r2SCAN+rVV10 gives Fr2NaBiI6 (Fm-3m, No. 225) a ΔEf of -1.21 eV atom⁻¹.

DFT-r2SCAN predicts that inverse Heusler Mn2CoSi has a ΔEf of -0.32 eV atom⁻¹.

r2SCAN+rVV10 gives Sc2At2Cl (C2/m, No. 12) a ΔEf of -1.30 eV atom⁻¹.

DFT-r2SCAN predicts that PtIn (C2/m, No. 12) has a ΔEf of -0.57 eV atom⁻¹.

DFT-r2SCAN gives TiAuZn2 (F-43m, No. 216) a ΔEf of -0.28 eV atom⁻¹.

r2SCAN+U gives Cs2FeO4 (Pnma, No. 62) a ΔEf of -1.42 eV atom⁻¹.

DFT-r2SCAN gives Y4Ta2Al3C3 (C2/c, No. 15) a ΔEf of -0.54 eV atom⁻¹.

DFT-r2SCAN gives Sc4RhZn2Ga (R-3m, No. 166) a ΔEf of -0.65 eV atom⁻¹.